Crystal & Symmetry & Functional & Result & measured \\
\hline
BiLu$_3$O$_4$Cl$_4$ & P4mm, No. 99 & r2SCAN+rVV10 & calculated E$_g$ (direct) 5.05 eV & - \\
silver tantalum telluride Ag$_3$TaTe$_4$ & P$\bar{4}$3m, No. 215 & HSE06 & calculated E$_g$ (direct) 2.28 eV & - \\
BaCO3 & P4bm & HSE06 & calculated E$_g$ (direct) 5.45 eV; crystal density 4.73 g/cc & BaCO3 (witherite, Pnma): density = 4.29 g/cm³ (specific gravity) \\
mercury hafnium nitride HgHfN$_2$ & R$\bar{3}$m, No. 166 & HSE06 & calculated E$_g$ (direct) 2.44 eV & - \\
lithium lanthanum manganese telluride LiLaMnTe$_3$ & Cmcm, No. 63 & r2SCAN & calculated E$_g$ (direct) 1.24 eV & - \\
barium cadmium sulfide BaCdS$_2$ & P3m1, No. 156 & HSE06 & calculated E$_g$ (direct) 2.31 eV & - \\
Sc2Te3 & Fddd & HSE06 & calculated E$_g$ (direct) 0.70 eV & - \\
actinium cadmium indium oxide AcCdInO$_4$ & P4$_1$22, No. 91 & r2SCAN & calculated E$_g$ (direct) 1.85 eV & - \\